Computed values

Within PBEsol, the band of the Si-O stretch of OH bonded to Si (mixed with the bend of OH bonded to Si; motion of the slab's own bonds; one mode per cell) at the reacting site after the step O-H* + SiCl4 → O-SiCl3* + HCl on a-SiO$_2$ terminated by OH at an areal density of 4.1 nm⁻² (cell area 1.5 nm²) (remark: such values missed their lab check in r2SCAN+rVV10; one small patch, and a learned potential made the glass; the product may have lower forms) is found to have a harmonic wavenumber of 887 cm-1.